Calculated properties

When adsorbed O atom on CH2CHCH2-precovered Ru(0001), CH2CHCH2 precoverage 2.9 × 10¹⁴ cm⁻² (1.02 nm² cell) is calculated with r²SCAN+rVV10//rev-vdW-DF2 (remark: the same calculation in rev-vdW-DF2 missed its lab check on clean surfaces), the reaction energy of formation from gaseous H2O and gaseous H2 is -0.67 eV and the change in adsorption energy relative to the clean surface (positive = weaker binding) is 0.05 eV.
We ran r2SCAN on an O atom (bonded to 1 In, 1 Ga and 1 Zn; to 1 In, 1 Ga and 2 Zn without the defect; 2.25 Å from the defect) at an O vacancy (charge +2; the missing O was bonded to 1 In, 1 Ga and 2 Zn; nearest metals Zn at 1.5 Å, Ga at 2.3 Å, In at 2.4 Å, Ga at 3.2 Å and Zn at 3.3 Å) in low-density a-InGaZnO4 (ρ = 5.53 g/cm³) (remark: such values missed their lab check; a learned potential made the glass) and found that its oxygen-17 quadrupolar coupling C_Q is 3.89 MHz and its electric-field-gradient (EFG) asymmetry η is 0.43.
When SiH4* on Si-terminated tetragonal WSi2(112) with O* preadsorbed at 14.5 nm⁻² (1.24 nm² cell) is calculated with r²SCAN+rVV10//rev-vdW-DF2 (remark: the same calculation in rev-vdW-DF2 missed its lab check on clean surfaces; the surface itself rearranges; the layer has a lower arrangement that the search missed; may include a further rebuilding of the surface; it binds differently on the clean surface), the change in adsorption energy relative to the clean surface (positive = weaker binding) is -0.15 eV.
We ran r2SCAN on a Ga atom (bonded to 5 O; to 4 O without the defect; 3.02 Å from the defect) at interstitial H (charge -1; as a hydroxyl; nearest metals Ga at 2.4 Å, In at 2.4 Å, Ga at 2.5 Å, Zn at 2.6 Å and Ga at 2.7 Å) in amorphous phase of In-Ga-Zn-O with 1:4:1 cation stoichiometry (remark: not checked against measurements; a learned potential made the glass; metals trap two of the electrons, and in HSE06 such forms are almost never as stable as charge +1; without the cell's charged background, about 0.2 eV higher per unit of positive charge; with the core hole its sign may differ) and found that its Ga 1s BE shift (initial state only) vs. mean Ga BE of the defect-free film is -0.24 eV and its defect-induced initial-state shift in the Ga 1s binding energy of the same atom is -0.42 eV.
When gaseous Sc(NMe2)2(OH)⁻ (doublet, anion of: bis(dimethylamido)(hydroxo)scandium) is calculated with ωB97X-D3(BJ), the zero-point energy is 4.697 eV.
When the Si_2Ge≡Ge• dangling bond with added H, near the SiO2/relaxed Si0.5Ge0.5(001) interface (0.6 Å into the Si0.5Ge0.5 from interface 2) is calculated with r2SCAN (remark: one site in one model; a lower structure may be missing; the same calculation in HSE06 missed its lab check), the reaction energy ΔE of passivation by atom exchange with H2 molecules, for a Fermi level in the middle of the Si0.5Ge0.5 band gap (ΔE < 0 if exothermic) is -0.82 eV.
We ran PBEsol on HSE06 geometries on Hf on Si's site next to interstitial O in alpha-quartz SiO2 (P3221) (charge +2, spin 1, about C1 symmetry, nucleus: O with 2 Si at 1.62 Å, 2.78 Å from the atom with the most spin) and found that its isotropic part of the ¹⁷O hyperfine tensor is -4.11 MHz, its ¹⁷O anisotropic HFCC A_aniso (A∥ = A_iso + 2A_aniso) is -2.42 MHz, its CQ(¹⁷O) is -4.89 MHz and its spin density integrated over the atom's Voronoi cell is 0.027 electrons.
We ran r2SCAN on an O atom (bonded to 1 In and 3 Zn; to 1 In and 2 Zn without the defect; 2.84 Å from the defect) at an O vacancy holding two H (charge 0; as two H on metals; the missing O was bonded to 2 In and 1 Zn; nearest metals Zn at 1.8 Å, In at 1.9 Å, In at 2.4 Å, In at 3.1 Å and Zn at 3.6 Å) in amorphous InZnO_x (In/Zn = 1/2) (remark: such values missed their lab check; a learned potential made the glass) and found that its oxygen-17 quadrupolar coupling C_Q is 3.53 MHz and its electric-field-gradient (EFG) asymmetry η is 0.40.
We ran ωB97X-D3(BJ) on the vapor-phase ligand metathesis of SiBr4 with In(CH3)3 giving SiBr3CH3 and In(CH3)2Br and found that its entropy change of the reaction at 298 K and 1 bar is 1.9 J/(mol K) and its zero-point energy difference (products minus reactants) is 6.4 kJ/mol.
When a bilayer of GaSe-type Ga2SSe (S-Ga-Ga-Se from the bottom) on GaSe-type Ga2SSe (Se-Ga-Ga-S from the bottom) in AbbA CbbC stacking (sites lettered from the bottom, anions in capitals) is calculated with r²SCAN+rVV10 (remark: not checked against measurements; rough, as the fitted sliding curve is poor), the rigid-layer shear mode frequency is 15.5 cm⁻¹.
When a freestanding HfO2 membrane with (110) faces and 8 cation layers, derived from the tetragonal P42/nmc polymorph (indexed on a 3.6 × 3.6 × 5.2 Å cell, in-plane lattice relaxed, with areas as cut, bare) is calculated with r²SCAN+rVV10 (remark: the same calculation in HSE06 missed its lab check; the k-mesh can miss a band edge), the depth of the bulk valence band maximum below the higher of the two surface vacuum levels is 8.41 eV and the bulk-referenced IP of the surface with the lower vacuum energy is 8.32 eV.
When AlN(110) surface (F-43m) (18.5 Å slab, relaxed in the 1×1 cell, cut between atomic planes 1.54 Å apart, with Al and N outermost on both sides, for the Al atom 1.48 Å below the outermost atom) is calculated with r2SCAN, the out-of-plane displacement Δz from the bulk site (positive outward) is 0.05 Å, the lateral displacement relative to the bulk-terminated position is 0.01 Å, the Bader effective charge Q is 2.40 e and the closest Al-N contact is 1.863 Å.
When the aqueous cleavage of the Ti-N bond of Ti(OH)3-NHTi(OH)3 (a cluster model of the oxidised surface of a nitride of Ti) by HF2⁻ with NH4⁺ (3 further explicit waters, etchant at 1 mol/L, its parts already together, a path on which the metal first binds the new group) is calculated with ωB97M-V/C-PCM//B3LYP-D4 (remark: this method missed its lab check; rough, as its top isn't a saddle; the metal has fewer neighbors than in many solids, so may react far more easily than its film; the metal may hold too few waters; ωB97M-V's barriers on metals are below measured ones; forms with a further bridge, which can be much lower, were left out), the Gibbs free energy of activation ΔG‡ at 25 °C for the greatest climb from the reactants or any previously reached minimum is 27.1 kJ/mol and the base-10 logarithm of the per-bond Eyring rate in s⁻¹ at 25 °C and a pre-associated etchant concentration of 1 mol L⁻¹ is 8.0.
We ran TASK on an O vacancy with 2 H atoms added near the interface between Al2O3 and cation-terminated In0.5Ga0.5As(001) (0.1 Å into the In0.5Ga0.5As from interface 1, the upper cation-terminated (001) face of In0.5Ga0.5As against Al2O3) (remark: one site in one model; one charge is only metastable; the same calculation in HSE06 missed its lab check) and found that its energy of the +1/0 transition level relative to the valence-band edge of In0.5Ga0.5As is -0.18 eV.
We ran r²SCAN with semicore states on an O atom (bonded to 3 In at 2.11 to 2.13 Å) in amorphous InZnO_x (In/Zn = 1/1) (defect-free, quenched sample 5) (remark: such values missed their lab check; a learned potential made the glass) and found that its oxygen-17 quadrupolar coupling C_Q is 3.57 MHz.
When MgZnO2, Pmc2₁ phase, with 6.25% of Mg replaced by Nb (1.3 × 10^21 cm^-3) (ordered alloy, periodic array of neutral dopants, at the undoped r2SCAN lattice, no spin-orbit coupling) is calculated with HSE06 on r²SCAN geometries (remark: not checked against measurements), the folding-corrected band slope dE/dk at the Fermi surface relative to the undoped band's is 1.01, the Fermi-surface spectral weight of the unfolded band is 96 %, the Nb contribution to the band at the Fermi level is 2.2 % and the wavefunction weight of the undoped band on the replaced atom at kF is 0.6 %.